Simulation summary

At the r2SCAN+rVV10 level, the (10-10) Zr₆CO₂ surface (P-31m, No. 162) (thickness t = 19.5 Å) shows a density of states within about 0.2 eV of the Fermi level of 0.743 states/eV per atom.
At the r2SCAN level, the (0001) Ru₃Ta surface (R-3m, No. 166) (thickness t = 15.4 Å) shows a surface energy of 2.39 J/m2.
At the r2SCAN level, the (110) CuCo₂Ti₃ surface (P4/mmm, No. 123) (thickness t = 4.2 Å) (remark: doubtful: it includes the strain energy of another functional's geometry) shows a surface energy of 1.96 J/m2.
At the r2SCAN level, the (11-20) Al₃B₂As₅ surface (R3m, No. 160) (thickness t = 3.7 Å) shows a surface energy of 0.50 J/m2.